Computed values

PBEsol (partly with r2SCAN force constants) + T-matrix and Boltzmann transport run on c-boron nitride, carbon incorporated on the nitrogen sublattice, charge -1, no free-carrier scattering, 1e20 defects/cm³, 300 K, relaxation-time approximation (remark: the same calculation in r2SCAN missed its lab check on dopants that give free carriers; the defect's scattering is probably a little low) finished: ν at 50% cumulative κ_L = 10 THz, phonon MFP Λ at κ_cum/κ_L = 50% = 310 nm
HSE06 (partly with r2SCAN force constants) + T-matrix and Boltzmann transport run on cubic diamond (carbon), boron interstitial, charge +1, no free-carrier scattering, 1e20 defects/cm³, 300 K, relaxation-time approximation (remark: the same calculation in r2SCAN missed its lab check on dopants that give free carriers; from a small supercell, whose images affect the defect strongly) finished: ν at 50% cumulative κ_L = 3.8 THz, phonon MFP Λ at κ_cum/κ_L = 50% = 2100 nm
HSE06 (partly with r2SCAN force constants) + T-matrix and Boltzmann transport run on aluminium nitride (AlN), hafnium incorporated on the aluminum sublattice, charge +1, no free-carrier scattering, 1e20 defects/cm³, 300 K, relaxation-time approximation (remark: the same calculation in r2SCAN missed its lab check on dopants that give free carriers; the defect's scattering is probably a little low) finished: ν at 50% cumulative κ_L = 7.1 THz, phonon MFP Λ at κ_cum/κ_L = 50% = 45 nm
r2SCAN + T-matrix and Boltzmann transport run on zinc-blende BP (F-43m), Ta on B's site, charge +2, Ta relaxed off the site, no free-carrier scattering, 1e20 defects/cm³, 300 K, relaxation-time approximation (remark: this method missed its lab check on dopants that give free carriers) finished: ν at 50% cumulative κ_L = 6.1 THz, phonon MFP Λ at κ_cum/κ_L = 50% = 58 nm
PBEsol (partly with r2SCAN force constants) + T-matrix and Boltzmann transport run on gallium(III) phosphide (GaP), carbon incorporated on the gallium sublattice, charge +1, no free-carrier scattering, 1e20 defects/cm³, 300 K, relaxation-time approximation (remark: the same calculation in r2SCAN missed its lab check on dopants that give free carriers; the defect's scattering is probably a little low) finished: ν at 50% cumulative κ_L = 1.6 THz, phonon MFP Λ at κ_cum/κ_L = 50% = 610 nm
HSE06 (partly with r2SCAN force constants) + T-matrix and Boltzmann transport run on zincblende GeSi, vanadium incorporated on the germanium sublattice, ordered model, charge -1, 2 unpaired electrons, no free-carrier scattering, 1e20 defects/cm³, 300 K, relaxation-time approximation (remark: the same calculation in r2SCAN missed its lab check on dopants that give free carriers; leaves out scattering by the defect's spin or reorientation; from a small supercell, whose images affect the defect strongly; the real, disordered material conducts heat much less well) finished: ν at 50% cumulative κ_L = 1.7 THz, phonon MFP Λ at κ_cum/κ_L = 50% = 600 nm
PBEsol (partly with r2SCAN force constants) + T-matrix and Boltzmann transport run on cubic BAs (F-43m), interstitial N, charge +1, no free-carrier scattering, 1e20 defects/cm³, 300 K, relaxation-time approximation (remark: the same calculation in r2SCAN missed its lab check on dopants that give free carriers; from a small supercell, whose images affect the defect strongly; rough, as an atom is too loosely held to be harmonic; rough, as its distortion may be an artifact of one k-point) finished: ν at 50% cumulative κ_L = 3.8 THz, phonon MFP Λ at κ_cum/κ_L = 50% = 160 nm
r2SCAN + T-matrix and Boltzmann transport run on 3C-SiC (F-43m), Ni on Si's site, charge +2, no free-carrier scattering, 1e20 defects/cm³, 300 K, relaxation-time approximation (remark: this method missed its lab check on dopants that give free carriers; the defect's scattering is probably a little low; may not be converged in the phonon mesh) finished: ν at 50% cumulative κ_L = 2.6 THz, phonon MFP Λ at κ_cum/κ_L = 50% = 1900 nm
r2SCAN + T-matrix and Boltzmann transport run on bixbyite In2O3 (Ia-3), Sc on In's site, C2-symmetric In site, neutral, 1e20 defects/cm³, 300 K, relaxation-time approximation (remark: this method missed its lab check) finished: ν at 50% cumulative κ_L = 1.5 THz, phonon MFP Λ at κ_cum/κ_L = 50% = 120 nm
r2SCAN + T-matrix and Boltzmann transport run on sapphire (aluminium oxide), nitrogen incorporated on the oxygen sublattice, charge +5, N relaxed off the site, like an interstitial beside a vacancy, no free-carrier scattering, 1e20 defects/cm³, 300 K, relaxation-time approximation (remark: this method missed its lab check on dopants that give free carriers; the defect's scattering is probably a little low) finished: ν at 50% cumulative κ_L = 3.5 THz, phonon MFP Λ at κ_cum/κ_L = 50% = 77 nm
r2SCAN + T-matrix and Boltzmann transport run on beta-Ga2O3 (C2/m), N on O's site, threefold (two tetrahedral Ga neighbors) O site, charge -1, no free-carrier scattering, 1e20 defects/cm³, 300 K, relaxation-time approximation (remark: this method missed its lab check on dopants that give free carriers; the defect's scattering is probably a little low) finished: ν at 50% cumulative κ_L = 2.3 THz, phonon MFP Λ at κ_cum/κ_L = 50% = 84 nm
PBEsol (partly with r2SCAN force constants) + T-matrix and Boltzmann transport run on rhombohedral IGZO (ZnInGaO4) (R3m, No. 160), hafnium incorporated on the zinc sublattice, ordered model, charge +2, no free-carrier scattering, 1e20 defects/cm³, 300 K, relaxation-time approximation (remark: the same calculation in r2SCAN missed its lab check on dopants that give free carriers; the defect's scattering is probably a little low; the real, disordered material conducts heat much less well) finished: ν at 50% cumulative κ_L = 1.3 THz, phonon MFP Λ at κ_cum/κ_L = 50% = 220 nm
PBEsol (partly with r2SCAN force constants) + T-matrix and Boltzmann transport run on indium(III) arsenide (InAs), lithium incorporated on the indium sublattice, charge -2, no free-carrier scattering, 1e20 defects/cm³, 300 K, relaxation-time approximation (remark: the same calculation in r2SCAN missed its lab check on dopants that give free carriers; the defect's scattering is probably a little low; the change in the bonds probably reaches beyond the atoms calculated; the host's gap nearly or wholly closes in this functional) finished: ν at 50% cumulative κ_L = 0.74 THz, phonon MFP Λ at κ_cum/κ_L = 50% = 360 nm
HSE06 (partly with r2SCAN force constants) + T-matrix and Boltzmann transport run on magnesia (MgO), bismuth incorporated on the magnesium sublattice, charge +1, no free-carrier scattering, 1e20 defects/cm³, 300 K, relaxation-time approximation (remark: the same calculation in r2SCAN missed its lab check on dopants that give free carriers; the defect's scattering is probably a little low) finished: ν at 50% cumulative κ_L = 6.6 THz, phonon MFP Λ at κ_cum/κ_L = 50% = 18 nm
PBEsol (partly with r2SCAN force constants) + T-matrix and Boltzmann transport run on wurtzite BeO (P63mc), Mg on Be's site, charge -2, no free-carrier scattering, 1e20 defects/cm³, 300 K, relaxation-time approximation (remark: the same calculation in r2SCAN missed its lab check on dopants that give free carriers; the defect's scattering is probably a little low) finished: ν at 50% cumulative κ_L = 9.3 THz, phonon MFP Λ at κ_cum/κ_L = 50% = 23 nm
HSE06 (partly with r2SCAN force constants) + T-matrix and Boltzmann transport run on gallium(III) arsenide (GaAs), hydrogen incorporated on the arsenic sublattice, charge +2, H relaxed off the site, no free-carrier scattering, 1e20 defects/cm³, 300 K, relaxation-time approximation (remark: the same calculation in r2SCAN missed its lab check on dopants that give free carriers; the defect's scattering is probably a little low; rough, as an atom is too loosely held to be harmonic) finished: ν at 50% cumulative κ_L = 1.2 THz, phonon MFP Λ at κ_cum/κ_L = 50% = 100 nm
PBEsol (partly with r2SCAN force constants) + T-matrix and Boltzmann transport run on diamond cubic Si (Fd-3m), Mg on Si's site, charge -2, no free-carrier scattering, 1e20 defects/cm³, 300 K, relaxation-time approximation (remark: the same calculation in r2SCAN missed its lab check on dopants that give free carriers) finished: ν at 50% cumulative κ_L = 1.5 THz, phonon MFP Λ at κ_cum/κ_L = 50% = 1500 nm
r2SCAN + T-matrix and Boltzmann transport run on germanium (Ge), substitutional tin, neutral, 1e20 defects/cm³, 300 K, relaxation-time approximation (remark: this method missed its lab check) finished: ν at 50% cumulative κ_L = 1.3 THz, phonon MFP Λ at κ_cum/κ_L = 50% = 540 nm
PBEsol (partly with r2SCAN force constants) + T-matrix and Boltzmann transport run on aluminium antimonide (AlSb), arsenic incorporated on the aluminum sublattice, neutral, 1e20 defects/cm³, 300 K, relaxation-time approximation (remark: the same calculation in r2SCAN missed its lab check; from a small supercell, whose images affect the defect strongly) finished: ν at 50% cumulative κ_L = 1.2 THz, phonon MFP Λ at κ_cum/κ_L = 50% = 160 nm
PBEsol (partly with r2SCAN force constants) + T-matrix and Boltzmann transport run on zinc-blende GaSb (F-43m), C on Sb's site, charge -1, no free-carrier scattering, 1e20 defects/cm³, 300 K, relaxation-time approximation (remark: the same calculation in r2SCAN missed its lab check on dopants that give free carriers; the defect's scattering is probably a little low; the host's gap nearly or wholly closes in this functional) finished: ν at 50% cumulative κ_L = 0.96 THz, phonon MFP Λ at κ_cum/κ_L = 50% = 450 nm
HSE06 (partly with r2SCAN force constants) + T-matrix and Boltzmann transport run on gallium(III) nitride (GaN), fluorine incorporated on the nitrogen sublattice, charge +2, no free-carrier scattering, 1e20 defects/cm³, 300 K, relaxation-time approximation (remark: the same calculation in r2SCAN missed its lab check on dopants that give free carriers; the defect's scattering is probably a little low) finished: ν at 50% cumulative κ_L = 1.9 THz, phonon MFP Λ at κ_cum/κ_L = 50% = 1200 nm
PBEsol (partly with r2SCAN force constants) + T-matrix and Boltzmann transport run on monoclinic hafnium dioxide, phosphorus incorporated on the oxygen sublattice, threefold O site, charge +5, P relaxed off the site, like an interstitial beside a vacancy, no free-carrier scattering, 1e20 defects/cm³, 300 K, relaxation-time approximation (remark: the same calculation in r2SCAN missed its lab check on dopants that give free carriers; the defect's scattering is probably a little low; the host's anharmonic force constants fit less well than usual) finished: ν at 50% cumulative κ_L = 1.9 THz, phonon MFP Λ at κ_cum/κ_L = 50% = 35 nm
PBEsol (partly with r2SCAN force constants) + T-matrix and Boltzmann transport run on β-trisilicon tetranitride, oxygen incorporated on the nitrogen sublattice, 2c (on the threefold axis) N site, charge -1, no free-carrier scattering, 1e20 defects/cm³, 300 K, relaxation-time approximation (remark: the same calculation in r2SCAN missed its lab check on dopants that give free carriers; the defect's scattering is probably a little low; this method makes the pure crystal's conductivity far too high) finished: ν at 50% cumulative κ_L = 3.4 THz, phonon MFP Λ at κ_cum/κ_L = 50% = 300 nm
PBEsol (partly with r2SCAN force constants) + Boltzmann transport (3- and 4-phonon and isotope scattering) run on zinc(II) oxide (ZnO), 300 K, relaxation-time approximation finished: ν at 10% cumulative κ_L = 0.85 THz, ν at 50% cumulative κ_L = 2.1 THz, ν at 90% cumulative κ_L = 4.7 THz